Calculated properties

BeCd2Se3 [P3m1] / r2SCAN+D3(BJ)-ATM / effective mass of electrons 0.14 m₀
vanadium molybdenum phosphide (V2MoP3) [R32] / rMS-RPBEl / average volume per atom 13.6 Å3/atom
Sn2CSi5 [Cmm2] / PET-OMAD-S (machine-learned potential) / ΔEf 0.31 eV per atom
CaAu2AgZn2 [P-3m1], -3% biaxial strain in the (0001) plane, other dimensions held / HSE06 / lowest optical-branch frequency at the BZ center (negative for an imaginary mode) 65.51 cm^-1
magnesium yttrium carbide (MgY3C) [Pm-3m] / PBEsol / average volume per atom 24.0 Å3/atom
AlHfBi [P4/nmm], on the lattice of MgHfBi / LDA / density of states within about 0.2 eV of the Fermi energy 0.413 states/eV per atom
scandium indium nitride (ScInN2) [C2/m] / PBEsol / K0 194 GPa
Ca-Mg-Zn-Al compound CaMgZn2Al [I-4m2], biaxially strained by +0.75% in the (001) plane / PBEsol / average volume per atom 20.4 Å3/atom